{"formula": "Al2SbAs", "sg": "P-4m2", "case": "Cr on Al's site, an ordered alloy", "xc": "DD-RSH-CAM", "dNN(Cr–As) at q = 0 [angstrom]": 2.51, "chromium displacement from the lattice site in the 0 charge state [angstrom]": 0.32, "dNN(Cr–As) at q = -1 [angstrom]": 2.58, "chromium displacement from the lattice site in the -1 charge state [angstrom]": 0.14}